gas-phase reaction V(iPr)4 → V(iPr)3 + iPr
functional: a collision-limit estimate on ωB97M(2)//PBE0-D3(BJ)
remark: not checked against measurements
log10 k_∞ (s⁻¹), upper bound, 200 °C: -2.3
log10 k_∞ (s⁻¹), upper bound, 300 °C: 1.6

gas-phase reaction AuMe3(CNMe) → AuMe3 + CNMe, CNMe: methyl isocyanide
functional: a collision-limit estimate on ωB97M-V//PBE0-D3(BJ)
remark: not checked against measurements
log10 k_∞ (s⁻¹), upper bound, 200 °C: 3.4
log10 k_∞ (s⁻¹), upper bound, 300 °C: 6.0
log10 k_∞ (s⁻¹), upper bound, 400 °C: 7.8

the gas-phase reaction MoF5(OtBu) → MoF5 + OtBu
functional: a collision-limit estimate on ωB97M-V//PBE0-D3(BJ)
remark: not checked against measurements; unsure, as CCSD(T) disagrees
log10 k_∞ (s⁻¹), upper bound, 400 °C: -0.4

gas-phase reaction Cr(CO)5(NMe3) → Cr(CO)5 + NMe3
functional: a collision-limit estimate on PBE0-D3(BJ)
remark: not checked against measurements
log10 k_∞ (s⁻¹), upper bound, 200 °C: 4.8
log10 k_∞ (s⁻¹), upper bound, 300 °C: 7.2
log10 k_∞ (s⁻¹), upper bound, 400 °C: 8.8

gas-phase reaction YCl3(NCMe) → YCl3 + MeCN, NCMe: acetonitrile
functional: a collision-limit estimate on CCSD(T)//PBE0-D3(BJ)
remark: not checked against measurements
log10 k_∞ (s⁻¹), upper bound, 200 °C: 2.5

the gas-phase reaction RhCp(CO)(NCMe) → RhCp(NCMe) + CO, NCMe: acetonitrile
functional: a collision-limit estimate on ωB97M-V//PBE0-D3(BJ)
remark: not checked against measurements
log10 k_∞ (s⁻¹), upper bound, 200 °C: -2.6
log10 k_∞ (s⁻¹), upper bound, 300 °C: 1.2

gas-phase reaction Ti(vinyl)(OMe)3 → Ti(OMe)3 + vinyl
functional: a collision-limit estimate on ωB97M-V//PBE0-D3(BJ)
remark: not checked against measurements
log10 k_∞ (s⁻¹), upper bound, 200 °C: -9.4
log10 k_∞ (s⁻¹), upper bound, 300 °C: -4.3
log10 k_∞ (s⁻¹), upper bound, 400 °C: -0.8

gas-phase reaction CuBr → Cu + Br
functional: a collision-limit estimate on CCSD(T)//PBE0-D3(BJ)
remark: not checked against measurements; the program warned about an electronic state
log10 k_∞ (s⁻¹), upper bound, 200 °C: -20.8
log10 k_∞ (s⁻¹), upper bound, 300 °C: -14.6
log10 k_∞ (s⁻¹), upper bound, 400 °C: -10.3

gas-phase reaction Rh(Me-amd)(C2H4)2 → Rh(C2H4)2 + Me-amd, Me-amd: N,N'-dimethylacetamidinato
functional: a collision-limit estimate on CCSD(T)//PBE0-D3(BJ)
remark: not checked against measurements; the program warned about an electronic state
log10 k_∞ (s⁻¹), upper bound, 200 °C: -18.0
log10 k_∞ (s⁻¹), upper bound, 300 °C: -11.3
log10 k_∞ (s⁻¹), upper bound, 400 °C: -6.7

the gas-phase reaction YMeCl2 → YCl2 + Me
functional: a collision-limit estimate on PBE0-D3(BJ)
remark: not checked against measurements
log10 k_∞ (s⁻¹), upper bound, 200 °C: -13.6
log10 k_∞ (s⁻¹), upper bound, 300 °C: -8.3
log10 k_∞ (s⁻¹), upper bound, 400 °C: -4.5

gas-phase reaction [GaCl2(OAc)]2 → 2 GaCl2(OAc)
functional: a collision-limit estimate on ωB97M-V//PBE0-D3(BJ)
remark: not checked against measurements
log10 k_∞ (s⁻¹), upper bound, 200 °C: 7.5
log10 k_∞ (s⁻¹), upper bound, 300 °C: 9.7
log10 k_∞ (s⁻¹), upper bound, 400 °C: 11.2

gas-phase reaction Ge(C5Me5)2 → Ge(C5Me5) + C5Me5
functional: a collision-limit estimate on r2SCAN-D4//PBE0-D3(BJ)
remark: not checked against measurements
log10 k_∞ (s⁻¹), upper bound, 200 °C: -4.8
log10 k_∞ (s⁻¹), upper bound, 300 °C: -0.4
log10 k_∞ (s⁻¹), upper bound, 400 °C: 2.6

gas-phase reaction AlMe2(SiCl3) → AlMe2 + SiCl3
functional: a collision-limit estimate on r2SCAN-D4//PBE0-D3(BJ)
remark: not checked against measurements
log10 k_∞ (s⁻¹), upper bound, 200 °C: -12.7
log10 k_∞ (s⁻¹), upper bound, 300 °C: -7.2
log10 k_∞ (s⁻¹), upper bound, 400 °C: -3.4

gas-phase reaction Sc(OAc)3 → Sc(OAc)2 + OAc
functional: a collision-limit estimate on ωB97M(2)//PBE0-D3(BJ)
remark: not checked against measurements
log10 k_∞ (s⁻¹), upper bound, 200 °C: -42.7
log10 k_∞ (s⁻¹), upper bound, 300 °C: -31.8
log10 k_∞ (s⁻¹), upper bound, 400 °C: -24.1